Simulation summary

1. orthorhombic Ga5P2AsSb2 (space group Imm2): r²SCAN formation enthalpy -0.33 eV per atom
2. Mg3Ga (space group R-3m), (0001) surface, 9.9 Å film: MS-B86bl (remark: doubtful: it includes the strain energy of another functional's geometry) surface energy γ 0.58 J/m^2
3. ZrIrSn (space group P-62c), Ga substituting for Sn, 1 in 12: GGA-PBEsol electronic DOS in a window of about ±0.4 eV centered on the Fermi energy 0.382 states/eV per atom
4. Zr2VTe6 (space group C2/m), sheet, 2 layers: LDA WF 5.28 eV
5. orthorhombic AgAlSe2 (space group Pna21): HSE conduction-band effective mass 0.17 m0
6. monoclinic Ba4Au2AsP (space group P2/m), Si dopant on a P site (Si(P)), site fraction 1/4: r2SCAN+D3(BJ) total spin moment ms of the cell 1 Bohr magnetons, largest atomic spin magnetic moment 0.576 Bohr magnetons
7. trigonal LiAg3Lu4Te8 (space group P-3m1): PET-MAD-S 1.6 (machine-learned potential) incompressibility 48 GPa
8. monoclinic YSc4In2N7 (space group C2/m): HSE a 10.66 angstrom, b-axis lattice constant 3.256 angstrom, c-axis lattice parameter 9.819 angstrom, interaxial angle β in the conventional cell 95.86 deg
9. La8GeSe4S3 (space group R-3m): r2SCAN-L (remark: doubtful: it includes the strain energy of another functional's geometry) formation enthalpy -2.13 eV per atom
10. monoclinic MgHgS2 (space group Cm): GGA-PBEsol formation enthalpy -0.79 eV per atom
11. GaAl5P6 (space group P31m), neutral P vacancy (site 1 of 3), 36-atom cell: r²SCAN mean outward relaxation of the nearest neighbours around the defect -0.167 angstrom, maximum atomic displacement in the host lattice 0.249 angstrom
12. tetragonal Ta2V2Cr3W5Mo4 (space group I-42m): optPBE-vdW (remark: doubtful: it includes the strain energy of another functional's geometry) E_mix (ref. TaVW4Mo2 and TaVCr4Mo2, both P-4m2) 38.57 meV atom⁻¹